compound; space group; case; functional; remark; result
cubic PdTe; #225; (001) plane strained biaxially by +1.5%; optB88-vdW; without LO-TO splitting; highest Γ-point phonon frequency 142 cm^-1
tetragonal Rh2Ni6La4SiGe7; #121; -; DFT (PBEsol); -; "elastic stiffness c33 185.1 GPa; elastic stiffness c44 77.73 GPa; Poisson's ratio from the Hill-averaged bulk and shear moduli 0.324; longitudinal sound speed in the polycrystalline material 4.971 km/s; aggregate shear-wave velocity VS 2.538 km/s; ΘD (elastic) 330.3 K"
CaAuBi; P4/nmm; -; LAK; -; density of states N(E) averaged over approximately EF ± 0.2 eV 0.214 states/eV per atom
rhombohedral Cu2Ru3Si5; #166; -; DFT (PBEsol); -; volume 12 Å³/atom
tetragonal Al3Co4W; #139; -; EAM (force field); -; min. optical phonon freq. at Γ (imag. as negative) 87.63 cm^-1
orthorhombic VTaNb2Ge2; #71; -; AM05; -; density of states N(E) averaged over approximately EF ± 0.2 eV 0.645 states/eV per atom
trigonal Mg2CaAsSb; #156; -; PET-OMat-S (machine-learned potential); -; "elastic stiffness c44 31.27 GPa; Poisson's ratio from the Hill-averaged bulk and shear moduli 0.228; longitudinal sound speed in the polycrystalline material 4.768 km/s; aggregate shear-wave velocity VS 2.830 km/s; ΘD (elastic) 313.7 K"
GeBiSbTe4; -; sheet, isotropic in-plane strain of +3.6%; HLE17; doubtful; valence band maximum below the vacuum level 6.7 eV
orthorhombic CrTi2CN2; #42; -; DFT (r2SCAN); -; net spin moment 0.0 μB per atom
cubic Ga2Ti6O; #225; -; rSCAN; doubtful: the gap is so narrow that the bands may be crossed or inverted; calculated minimum direct energy gap 0.199 eV
orthorhombic Cd2BeTe3; #36; -; DFT (LDA); -; volume 28 Å³/atom
monoclinic CH7N7O4; #7; at 1.5 GPa; r2SCAN+D3(BJ)-ATM; -; calculated minimum direct energy gap 2.433 eV
V2FePt9; P4/mmm; -; hybrid DFT (HSE06); doubtful; formation enthalpy -0.6 eV per atom
monoclinic GeSi7; #8; (010)-plane biaxial strain: +1.6%, cell clamped out of plane; DFT (r2SCAN); -; "hole effective mass mh* harmonically averaged over directions 0.206 mₑ; mean in-plane stress (negative in compression) 3.550 GPa"
tetragonal Pt4Sr2Si3; #119; -; OFR2; -; density of states N(E) averaged over approximately EF ± 0.2 eV 0.584 states/eV per atom
tetragonal Cu4La2GeSb3; #115; -; DFT (r2SCAN); -; formation enthalpy -0.6 eV per atom